According to r2SCAN with half a core hole, an O atom (of a hydroxyl; neighbours Ga at 1.85 Å (which has 4 O), Zn at 1.97 Å (4 O); H at 0.971 Å; 0.97 Å from the defect) at interstitial H (charge +1; as a hydroxyl; nearest metals Ga at 2.4 Å, Zn at 2.6 Å, Ga at 2.7 Å, Zn at 2.9 Å and Ga at 3.1 Å) in amorphous ternary oxide containing gallium and zinc in a mole ratio of 1 to 1 (spectral broadening 1 eV, measured ZnO peak used as the energy calibration standard) (remark: such values missed their lab check; a learned potential made the glass) has an O K-edge absorption onset at a cross section of 0.25 Mb of 534.40 eV, a spectral centroid Ec of the oxygen K-edge absorption in the range 528 to 548 eV of 540.25 eV and an energy of the sole O K-edge XANES peak of 539.3 eV.